Computed values

- Fe5Pt2Ni3 (P2/m), pressure: 12 GPa: DFT (PBEsol) lattice constant a 6.160 angstrom, b 2.547 angstrom, length of lattice vector c 7.512 angstrom, volumetric mass density 12.37 g/cm^3, ⟨d_NN⟩ 2.442 angstrom, minimum first-shell distance around Fe 2.409 angstrom